Computed values

When CsGaO2 (Cmce) is calculated with r2SCAN shifted to the HSE06 gap, the static index of refraction (electronic only) is 1.73, the electronic dielectric constant is 2.98, the refractive index n (λ = 589 nm) is 1.75, the optical anisotropy Δn in the long-wavelength limit is 0.007, the double refraction for 589 nm light is 0.008 and the Abbe number V_d is 43.

When Y2VO5 (C2/c) is calculated with r2SCAN+U shifted to the HSE06 gap, the static index of refraction (electronic only) is 1.93, the electronic dielectric constant is 3.72, the refractive index n (λ = 589 nm) is 1.97, the optical anisotropy Δn in the long-wavelength limit is 0.074, the double refraction for 589 nm light is 0.078 and the Abbe number V_d is 29.

We ran r2SCAN+rVV10 shifted to the HSE06 gap on Ba2SiTe2S2 (P2_1/m) and found that its static index of refraction (electronic only) is 2.40, its electronic dielectric constant is 5.76, its refractive index n (λ = 589 nm) is 2.56, its optical anisotropy Δn in the long-wavelength limit is 0.165, its double refraction for 589 nm light is 0.230 and its energy at which direct absorption first reaches 1 per micrometre is 3.04 eV.

When YCrPaO6 (P312) is calculated with r2SCAN shifted to the HSE06 gap, the static index of refraction (electronic only) is 2.33, the electronic dielectric constant is 5.41, the refractive index n (λ = 589 nm) is 3.39, the optical anisotropy Δn in the long-wavelength limit is 0.055, the double refraction for 589 nm light is 1.198 and the energy at which direct absorption first reaches 1 per micrometre is 2.08 eV.